DFT results

- chalcopyrite ZnGeSb2, under biaxial strain of +3% in the (001) plane, other dimensions fixed: r2SCAN ⟨dNN⟩ 2.694 Å, shortest bond length from Ge to its first coordination sphere 2.704 Å, longest center-to-vertex distance in the Ge coordination polyhedron 2.704 Å
- rhombohedral RbMgN3O6 [R3], same cell size and shape as CsMgN3O6: r2SCAN ⟨dNN⟩ 1.496 Å, mean bond length between the Rb site and its 12 nearest neighbours 3.117 Å
- tetragonal Sc3NiAu2 [P4/mmm], same cell size and shape as Sc3NiZn2: r2SCAN ⟨dNN⟩ 2.807 Å, mean bond length between the Au site and its 14 nearest neighbours 3.053 Å
- Nb10SnPb [C2/m], -2.25% uniaxial strain along [100], other dimensions held: r2SCAN ⟨dNN⟩ 2.841 Å, shortest bond length from Nb to its first coordination sphere 2.830 Å, longest center-to-vertex distance in the Nb coordination polyhedron 3.522 Å
- monoclinic Sn2PtS4Se2 [C2/m], under biaxial strain of +1% in the (100) plane, other dimensions fixed: r²SCAN+D3(BJ) ⟨dNN⟩ 2.488 Å, shortest bond length from S to its first coordination sphere 2.390 Å, longest center-to-vertex distance in the S coordination polyhedron 2.603 Å
- trigonal CsScCdBr6 [P312], same cell size and shape as CsScCdCl6: r2SCAN ⟨dNN⟩ 2.711 Å, mean bond length between the Br site and its 2 nearest neighbours 2.666 Å
- monoclinic CsRbAuF6 [Cm], under biaxial strain of +3% in the (010) plane, other dimensions fixed: r2SCAN ⟨dNN⟩ 2.232 Å
- PdSnF6 [R-3], +1.5% biaxial strain in the (0001) plane, other dimensions held: r2SCAN ⟨dNN⟩ 2.004 Å, shortest bond length from Pd to its first coordination sphere 2.147 Å, longest center-to-vertex distance in the Pd coordination polyhedron 2.147 Å
- orthorhombic NiPdAg4 [Pmmm], same cell size and shape as PtPdAg4: r2SCAN ⟨dNN⟩ 2.779 Å, mean bond length between the Ni site and its 12 nearest neighbours 2.825 Å
- monoclinic HfMo2TiN2 [Pm], same cell size and shape as HfZr2TiN2: r2SCAN ⟨dNN⟩ 2.182 Å, mean bond length between the Mo site and its 3 nearest neighbours 2.216 Å
- orthorhombic Ru2NiAl3 [Cmmm], same cell size and shape as Ru2PtAl3: r2SCAN ⟨dNN⟩ 2.566 Å, mean bond length between the Ni site and its 14 nearest neighbours 2.761 Å
- B-V2O5, shear strain of +3% between the [001] and [010] directions: r2SCAN ⟨dNN⟩ 1.688 Å, shortest bond length from O to its first coordination sphere 1.615 Å, longest center-to-vertex distance in the O coordination polyhedron 1.791 Å
- cubic Ca3Zn [Pm-3m], same cell size and shape as Ca3Mg: r2SCAN ⟨dNN⟩ 3.736 Å, mean bond length between the Zn site and its 12 nearest neighbours 3.736 Å
- monoclinic Bi4SOSe2Cl4 [Cm], under uniaxial strain of +4.5% in the [001] direction, other dimensions fixed: r²SCAN+D3(BJ) ⟨dNN⟩ 2.595 Å, shortest bond length from Bi to its first coordination sphere 2.172 Å, longest center-to-vertex distance in the Bi coordination polyhedron 3.226 Å
- Sb2SnSe5 [P1], -2.4% biaxial strain in the (001) plane, other dimensions held: r²SCAN+D3(BJ) ⟨dNN⟩ 2.555 Å, shortest bond length from Sn to its first coordination sphere 2.532 Å, longest center-to-vertex distance in the Sn coordination polyhedron 2.559 Å
- trigonal Na2ThP2 [P-3m1], under uniaxial strain of +4.5% in the [0001] direction, other dimensions fixed: r2SCAN ⟨dNN⟩ 2.875 Å, shortest bond length from P to its first coordination sphere 2.852 Å, longest center-to-vertex distance in the P coordination polyhedron 3.304 Å
- trigonal CaCo2O6 [P-31m], same cell size and shape as CaIr2O6: PBEsol ⟨dNN⟩ 1.956 Å, mean bond length between the Co site and its 6 nearest neighbours 1.891 Å
- trigonal CsPbBiBr6 [P312], same cell size and shape as CsPbBiCl6: r2SCAN ⟨dNN⟩ 2.934 Å, mean bond length between the Br site and its 2 nearest neighbours 2.916 Å
- orthorhombic RbMg3ZnPAs2 [Pmm2], same cell size and shape as CsMg3ZnPAs2: r2SCAN ⟨dNN⟩ 2.735 Å, mean bond length between the Rb site and its 20 nearest neighbours 4.141 Å
- Sc3GaN4 [Pmmm], +2.4% biaxial strain in the (010) plane, other dimensions held: r2SCAN ⟨dNN⟩ 2.241 Å, shortest bond length from Sc to its first coordination sphere 2.243 Å, longest center-to-vertex distance in the Sc coordination polyhedron 2.300 Å
- orthorhombic GeTiO4 [Cmmm], same cell size and shape as GeSiO4: r2SCAN ⟨dNN⟩ 1.817 Å, mean bond length between the Ti site and its 6 nearest neighbours 1.864 Å
- tetragonal HfScZnGa [I-4m2], same cell size and shape as HfTiZnGa: r2SCAN ⟨dNN⟩ 2.834 Å, mean bond length between the Sc site and its 12 nearest neighbours 2.866 Å
- orthorhombic LaLuAg2Cu2Zn6 [Imm2], under biaxial strain of +1.6% in the (010) plane, other dimensions fixed: r2SCAN ⟨dNN⟩ 2.669 Å, shortest bond length from Lu to its first coordination sphere 2.974 Å, longest center-to-vertex distance in the Lu coordination polyhedron 3.044 Å
- orthorhombic SrZnO2 [Cmcm], same cell size and shape as BaZnO2: r2SCAN ⟨dNN⟩ 2.192 Å, mean bond length between the Sr site and its 6 nearest neighbours 2.722 Å
- CdPbGeO4 [Pmc21], +1.6% biaxial strain in the (100) plane, other dimensions held: r2SCAN ⟨dNN⟩ 2.104 Å, shortest bond length from Ge to its first coordination sphere 1.902 Å, longest center-to-vertex distance in the Ge coordination polyhedron 2.016 Å
- β-HfMo2O8 [C2/c], under biaxial strain of +2% in the (001) plane, other dimensions fixed: r2SCAN ⟨dNN⟩ 1.835 Å, shortest bond length from Hf to its first coordination sphere 2.147 Å, longest center-to-vertex distance in the Hf coordination polyhedron 2.350 Å
- hexagonal ZrMoSe4 [P-6m2], same cell size and shape as TiMoSe4: r²SCAN+rVV10 ⟨dNN⟩ 2.588 Å, mean bond length between the Zr site and its 6 nearest neighbours 2.633 Å
- hexagonal CsLaS2 [P63/mmc], same cell size and shape as CsTbS2: PBEsol ⟨dNN⟩ 2.949 Å, mean bond length between the La site and its 6 nearest neighbours 2.819 Å
- orthorhombic ordered Mg0.5Hg0.5Te [Pmn21], same cell size and shape as MgCdTe2: r2SCAN ⟨dNN⟩ 2.808 Å, mean bond length between the Hg site and its 4 nearest neighbours 2.844 Å
- cubic InAlO3 [Pm-3m], same cell size and shape as LaAlO3: r2SCAN ⟨dNN⟩ 2.050 Å, mean bond length between the In site and its 12 nearest neighbours 2.678 Å
- rhombohedral ordered Mg0.5Hg0.5S [R3m], same cell size and shape as MgCdS2: r2SCAN ⟨dNN⟩ 2.473 Å, mean bond length between the Hg site and its 4 nearest neighbours 2.545 Å
- trigonal CaOsRuO6 [P312], same cell size and shape as SrOsRuO6: r2SCAN (remark: doubtful) ⟨dNN⟩ 2.016 Å, mean bond length between the Ca site and its 6 nearest neighbours 2.489 Å